RPBE//r²SCAN+rVV10 run on Si(111), with one H on each top Si atom, etch step (*Si)SiHCl2 + HCl(g) → *SiH + SiHCl3(g) (HCl breaking the last Si-Si back bond), 1.15 nm² cell (remark: not checked against measurements) finished: initial-state adsorption energy E_ad (negative for binding) = 0.05 eV, ΣE(isolated products) − ΣE(isolated reactants) = -0.96 eV, energy of the adsorbed products relative to the separated reactants = -0.77 eV, desorption energy of the gas-phase product = -0.19 eV